Calculated properties

compound & symmetry & system & theory & average O 1s binding energy in the initial-state approximation [eV] & range of initial-state O 1s binding energies across sites [eV] \\
\hline
Na4Fe3Ge3O12(O3) & P-4 & element: O & r²SCAN, initial state alone & 527.65 & 5.37 \\
Li4Al20O31 & P1, No. 1 & element: O & r²SCAN, initial state alone & 528.31 & 0.86 \\